CaZrIr2 in P4/mmm; DFT (r2SCAN); Zr 4d electron count per atom (filled states) 3.0; occupied Zr 4d band centre relative to E$_{F}$ -3.37 eV; Ir 5d electron count per atom (filled states) 8.2; occupied Ir 5d band centre relative to E$_{F}$ -2.61 eV
orthorhombic Ag$_{3}$Cl$_{2}$F in Cmc2$_{1}$, orthorhombic; hybrid DFT (HSE06); calculated energy band gap 2.0 eV
orthorhombic Mg$_{2}$In$_{3}$Ga in Pmm2, orthorhombic; DFT (r2SCAN); ε″ (interband, 3 eV) 7.0; ε″ (interband, 5 eV) 1.7
Sc2Mg2AuCd3 in P-4m2; DFT (r2SCAN); position of the reflectivity dip 510 nm; reflectivity at the bottom of the spectral dip 38 %
ferroelectric LiNbO$_{3}$ in R3c, rhombohedral; DFT (r2SCAN); single-crystal elastic constant C11 207 GPa; single-crystal elastic constant C12 61.9 GPa; single-crystal elastic constant C13 68.7 GPa; single-crystal elastic constant C33 240 GPa; single-crystal elastic constant C44 59.1 GPa; single-crystal elastic constant C14 10.9 GPa; vs measured: C11 203 GPa (trigonal, 298 K), C12 54 GPa (single crystal, constant electric field), C13 75 GPa (single crystal, constant field), C33 245 GPa (trigonal, single crystal, 298 K), C44 60 GPa (single crystal)
rhombohedral Zr$_{4}$MoC$_{5}$ in R$\bar{3}$m, rhombohedral; DFT (r2SCAN); minimum Mo–C interatomic distance 2.24 Å; minimum Zr–C interatomic distance 2.33 Å
ZnIn2Te3S in P1; r²SCAN+rVV10; ratio of bulk to shear moduli (K/G) 1.86; longitudinal speed of sound 3.23 km/s; sound velocity v$_{T}$ (shear mode) 1.81 km/s; mean sound speed 2.01 km/s; Debye temperature 191 K; minimum lattice thermal conductivity 0.39 W/(m K)
TiVN2 in P4/mmm; DFT (r2SCAN); volume-normalised absorption cross-section of a small spherical particle in water over 400–700 nm 26 μm²/μm³; volume-normalised absorption cross-section of a small spherical particle in water over 700–1350 nm 3.2 μm²/μm³
orthorhombic HoCoC$_{2}$ in Amm2, orthorhombic; DFT (r2SCAN); position of the reflectivity dip 550 nm; reflectivity at the bottom of the spectral dip 33 %
monoclinic Ba$_{6}$Sb$_{3}$As in P2$_{1}$/c, monoclinic; r²SCAN+rVV10 shifted to the HSE06 gap; n(0) 2.81; optical permittivity ε$_{opt}$ 7.89; RI at 589 nm 3.85; optical birefringence (λ → ∞) 0.090; birefringence at a wavelength of 589 nm 0.248; photon energy hν at the 1 per micron onset of direct absorption 1.51 eV
orthorhombic Fe$_{13}$Ni$_{3}$ in Amm2, orthorhombic; DFT (r2SCAN); Fe 3d electron count per atom (filled states) 6.7; occupied Fe 3d band centre relative to E$_{F}$ -2.70 eV; Ni 3d electron count per atom (filled states) 8.7; occupied Ni 3d band centre relative to E$_{F}$ -2.85 eV
BaAu2ZnIn in I-4m2; DFT (r2SCAN); maximum ρλ over the transport axes 24.8 ×10⁻¹⁶ Ω m²
Y12Ru6Bi in Im-3; DFT (r2SCAN); shortest Ru–Ru distance 2.40 Å; minimum Y–Ru interatomic distance 2.68 Å; minimum Y–Bi interatomic distance 3.55 Å
orthorhombic SnSO$_{4}$ in Pnma, orthorhombic; r²SCAN+rVV10; average QTAIM atomic volume of Sn 20.9 Å³; average QTAIM atomic volume of S 3.5 Å³; average QTAIM atomic volume of O 14.6 Å³
monoclinic Sc$_{3}$CuSn$_{3}$ in C2/m, monoclinic; DFT (r2SCAN); maximum ρλ over the transport axes 43.2 ×10⁻¹⁶ Ω m²; current spin polarisation P 7 %
orthorhombic SrSmCuS$_{3}$ in Pnma, orthorhombic; DFT (r2SCAN); ratio of bulk to shear moduli (K/G) 1.70; longitudinal speed of sound 4.60 km/s; sound velocity v$_{T}$ (shear mode) 2.64 km/s; mean sound speed 2.93 km/s; Debye temperature 309 K; minimum lattice thermal conductivity 0.69 W/(m K)